DFT results

## NbNi2Si2 (I4/mmm, tetragonal)
GGA-PBE results
density: 6.78 g/cm³
energy above competing phases: 56 meV/atom
cohesive energy: 5.71 eV/atom
states at Fermi level: 0.57 per eV per atom

## La2InAlH12 (R-3, rhombohedral)
r2SCAN meta-GGA results
density: 4.41 g/cm³
energy above competing phases: 72 meV/atom

## Tl4InBrCl4 (R-3m, rhombohedral)
r2SCAN+rVV10 results
density: 6.86 g/cm³
energy above competing phases: 23 meV/atom
cohesive energy: 2.98 eV/atom

## YSc2Te3 (P6_3/mmc, hexagonal)
r2SCAN meta-GGA results
density: 5.79 g/cm³
cohesive energy: 4.50 eV/atom
states at Fermi level: 0.629 per eV per atom

## Na2SiO3 (Cmc2_1, orthorhombic)
r2SCAN+rVV10 results
density: 2.68 g/cm³
energy above competing phases: -52 meV/atom
cohesive energy: 5.19 eV/atom
experiment: density = 2.614 g/cm³

## LiTiN3 (C2/m, monoclinic)
r2SCAN meta-GGA results
density: 3.34 g/cm³
cohesive energy: 5.13 eV/atom

## Zr3O (P6322)
r2SCAN+rVV10 results
density: 6.75 g/cm³
energy above competing phases: 7 meV/atom
cohesive energy: 6.75 eV/atom
states at Fermi level: 0.68 per eV per atom

## Cs2WO4 (I-42d)
r2SCAN meta-GGA results
density: 5.37 g/cm³
cohesive energy: 5.25 eV/atom

## BaSn(PO4)2 (C2/m)
DFT-LDA results
density: 4.55 g/cm³
experiment: density = 4.369 g/cm³ (single crystal, 298 K, X-ray density, single-crystal X-ray diffraction)

## LiBeP (P4/nmm, tetragonal)
r2SCAN+rVV10 results
density: 2.00 g/cm³
energy above competing phases: -129 meV/atom
cohesive energy: 3.69 eV/atom
experiment: density = 1.98 g/cm³ (anti-PbFCl type)

## CaMgIn6 (P4/mmm)
r2SCAN meta-GGA results
density: 6.26 g/cm³
energy above competing phases: 27 meV/atom
cohesive energy: 2.51 eV/atom
states at Fermi level: 0.41 per eV per atom

## ZrTa2Tc2Os (P3m1, trigonal)
r2SCAN meta-GGA results
density: 14.14 g/cm³
energy above competing phases: 28 meV/atom
cohesive energy: 7.61 eV/atom
states at Fermi level: 0.21 per eV per atom

## Y2NiO2 (I4/mmm, tetragonal)
r2SCAN meta-GGA results
density: 5.13 g/cm³
energy above competing phases: 338 meV/atom
cohesive energy: 6.08 eV/atom
states at Fermi level: 0.08 per eV per atom

## TeCl3F3 (R3, rhombohedral)
r2SCAN+D4 results
density: 2.89 g/cm³
energy above competing phases: 19 meV/atom

## BaPdP (P2_13, cubic)
r2SCAN meta-GGA results
density: 6.34 g/cm³
energy above competing phases: -81 meV/atom
cohesive energy: 4.28 eV/atom
states at Fermi level: 0.31 per eV per atom

## Pa3Co4Ni2Ga5 (Immm, orthorhombic)
r2SCAN meta-GGA results
density: 10.89 g/cm³
cohesive energy: 4.70 eV/atom
states at Fermi level: 0.725 per eV per atom

## TlCu2S2 (Pnma, orthorhombic)
r2SCAN meta-GGA results
density: 7.07 g/cm³
energy above competing phases: 47 meV/atom
cohesive energy: 3.46 eV/atom
states at Fermi level: 0.67 per eV per atom

## CaICl2 (P2/m, monoclinic)
r2SCAN+rVV10 results
density: 2.90 g/cm³
cohesive energy: 3.59 eV/atom

## Rb2HfPdAs2 (P-4m2, tetragonal)
r2SCAN+rVV10 results
density: 6.33 g/cm³
cohesive energy: 3.93 eV/atom

## CrPTe3 (C2/m, monoclinic)
r2SCAN+rVV10 results
density: 5.62 g/cm³
cohesive energy: 3.12 eV/atom
states at Fermi level: 0.356 per eV per atom

## MgCuAs (F-43m, cubic)
r2SCAN meta-GGA results
density: 5.35 g/cm³
energy above competing phases: 52 meV/atom
cohesive energy: 3.22 eV/atom

## α-BaZr(PO4)2
r2SCAN meta-GGA results
density: 3.85 g/cm³
energy above competing phases: -13 meV/atom
cohesive energy: 6.18 eV/atom

## LaCuSi3 (I4mm, tetragonal)
r2SCAN+rVV10 results
density: 5.41 g/cm³
energy above competing phases: 102 meV/atom
cohesive energy: 5.00 eV/atom
states at Fermi level: 0.39 per eV per atom

## D022 HfAl3
r2SCAN meta-GGA results
density: 6.33 g/cm³
energy above competing phases: 14 meV/atom
cohesive energy: 4.71 eV/atom
states at Fermi level: 0.29 per eV per atom